{"compound": "the reaction Rh(MeCp)(chd)* + O* → Rh(cyclo[C(CH2)CHCHCHCH])(chd)* + OH* on Rh(111)", "system": "chd: 1,3-cyclohexadiene", "method": "harmonic transition-state theory on optB88-vdW//rev-vdW-DF2", "remark": "the same calculation in rev-vdW-DF2 missed its lab check on barriers; an adsorbate's ring lies on the surface, and has nearly left its metal", "300 °C reverse rate constant per site at unit coverages, log10(k/s⁻¹)": -12.1}